First-principles data

SiO₂(101) surface (α-cristobalite) bearing 4.9 OH/nm² as single silanols, reaction O-H* + Co(MeCp)2 → O-Co(MeCp)* + MeCpH (first ligand exchange), in-plane supercell area 1.63 nm² | HSE06-D3(BJ)//r2SCAN+rVV10 with a ωB97M-V cluster correction (remark: r2SCAN+rVV10 missed its lab check on barriers; a spin crossing wasn't calculated) | activation barrier, largest rise from a minimum to a saddle 1.47 eV | ΔETS with reactants at infinite separation as reference 0.56 eV | Eb,rev from an intermediate state 0.22 eV